Calculated properties

[hybrid DFT (HSE06)] Ti6Al7 in R-3m, Ga_Al (6-fold site), substituted fraction x = 1/28 (remark: doubtful: it includes the strain energy of another functional's geometry): substitution energy = -0.03 eV
[rev-vdW-DF2] Y2HfP3 in P-3m1, Sr substituting for Y, 1 in 8 (remark: doubtful: it includes the strain energy of another functional's geometry): substitution energy = 1.47 eV
[r2SCAN+D3(BJ)] Sb2S2Se in C2/m, P_S (3-fold site), substituted fraction x = 1/12: substitution energy = 1.57 eV
[optB86b-vdW] magnesium tetraboride (MgB4) in Pnma, Lu_Mg, substituted fraction x = 1/8 (remark: doubtful: it includes the strain energy of another functional's geometry): substitution energy = -0.66 eV
[DFT (PBEsol)] Ba3AlO5 in I4/mcm, Pb_Al, substituted fraction x = 1/8: substitution energy = 5.05 eV
[DFT (LDA)] AgGaTe2 in I-42d, Ti substituting for Ag, 1 in 8 (remark: doubtful: it includes the strain energy of another functional's geometry): substitution energy = 0.82 eV
[MACE-MPA-0 (machine-learned potential)] chalcopyrite ZnSnAs2 in I-42d, Pd substituting for Sn, 1 in 8: substitution energy = 0.91 eV
[DFT (PBEsol)] L10 NiPt, Ga_Pt, substituted fraction x = 1/16: substitution energy = -1.06 eV
[hybrid DFT (HSE06)] V5Al in C2/m, Ti_V (site 2 of 3), substituted fraction x = 1/20: substitution energy = 0.17 eV
[hybrid DFT (HSE06)] V3S4 in P63/m, P substituting for S (4-fold site), 1 in 16: substitution energy = 1.39 eV
[MS0] Y3RuO7 in C222_1, Ir_Ru, substituted fraction x = 1/4 (remark: not the ground state; doubtful: it includes the strain energy of another functional's geometry): substitution energy = 1.54 eV
[DFT (PBEsol)] KLaTa2O6 in Fm-3m, Sr_K, substituted fraction x = 1/4: substitution energy = -0.54 eV
[DFT (r2SCAN)] Sc2VNi9 in P4/mmm, Zr substituting for V, 1 in 4: substitution energy = -0.46 eV
[hybrid DFT (HSE06)] Sn3Ge4Si5 in Cm, In_Sn (next to 2 Ge, 1 Si and 1 Sn), substituted fraction x = 1/6 (remark: doubtful: it includes the strain energy of another functional's geometry): substitution energy = 0.30 eV
[hybrid DFT (HSE06)] MgCd3Te4 in Amm2, As_Te (next to 2 Cd and 2 Mg), substituted fraction x = 1/16 (remark: doubtful: it includes the strain energy of another functional's geometry): substitution energy = 2.22 eV
[DFT (PBEsol)] B2 CoFe in Pm-3m, Nb substituting for Co, 1 in 16: substitution energy = 0.62 eV
[MS-B86bl] Ru2NiCu in P4/mmm, Mn substituting for Cu, 1 in 9 (remark: doubtful: it includes the strain energy of another functional's geometry): substitution energy = -0.88 eV
[SevenNet-0 (machine-learned potential)] Pb7SnS6Se2 in P-1, Bi substituting for Pb (next to 5 S and 1 Se), 1 in 14: substitution energy = 0.38 eV
[PET-OMat-S (machine-learned potential)] Y5Ru2Ga in Fmmm, Cd_Ga, substituted fraction x = 1/4: substitution energy = 0.49 eV
[hybrid DFT (HSE06)] Mg2HfPd9 in P4/mmm, Cd_Mg, substituted fraction x = 1/4: substitution energy = 0.83 eV
[AM05] LaY2In3Te6 in C2/m, Bi_Te (site 2 of 2), substituted fraction x = 1/18 (remark: doubtful: it includes the strain energy of another functional's geometry): substitution energy = 1.42 eV
[PET-MAD-S 1.6 (machine-learned potential)] Y2RuAgC in P4/mmm, Ta_Y, substituted fraction x = 1/12: substitution energy = 2.05 eV
[DFT (r2SCAN)] Be3ZnTe4 in P-43m, S substituting for Te, 1 in 32: substitution energy = -0.82 eV
[DFT (LDA)] TaAu5 in Amm2, Hf_Ta, substituted fraction x = 1/6 (remark: doubtful: it includes the strain energy of another functional's geometry): substitution energy = -1.33 eV